Calculated properties

r2SCAN predicts that Mo substituting for Ni at the coincidence interface of NiAl(110) with Ru(0001) (most stable site, one solute atom per 0.93 nm², matched at 8:15 surface cells, rotated by 30°, Ru strained by -0.2% and -2.2%) (remark: an idealized interface, with no sites tried inside the Ru) has a r_min(Mo–Ru) measured from the solute of 2.35 Å, a r_min(Mo–Ni) measured from the solute of 2.56 Å, a r_min(Mo–Al) measured from the solute of 2.62 Å, a QTAIM charge of the Mo solute of -0.65 e, a Hirshfeld magnetic moment of the Mo solute of 0.00 μB and a Voronoi volume VV of solute Mo of 13.8 Å^3.
PBEsol on r2SCAN geometries predicts that an excess Mg atom in non-crystalline Ni60Nb40 (inserted into the largest voids, then relaxed, average over sites) (remark: the same calculation in r2SCAN missed its lab check; a learned potential made the glass; other atoms move most in some hops; single hops understate the barrier to diffusion) has a minimum single-hop barrier of 1.63 eV.
r2SCAN gives substitutional Zn on the Ni sublattice at the Σ9 (221)/[1-10] STGB in CsCl-type NiAl (Ni substitutional site, 1.3 Å off the boundary plane, 1 solute/0.74 nm²) (remark: not checked against measurements) an E_seg relative to a substitutional site in bulk NiAl (negative if bound) of -0.81 eV.
r2SCAN+rVV10 on rev-vdW-DF2 geometries predicts that an ordered monolayer of the amine C8H19N (R-NH2 → RNH2*, R = octyl) on unpassivated θ-TaN(0001), Ta-terminated (4.48 molecules/nm², 1 per cell) (remark: not checked against measurements; the uncoated surface has a lower, rebuilt form) has a reaction energy per molecule relative to the uncoated surface and gas-phase molecules (negative = favorable) of -1.78 eV.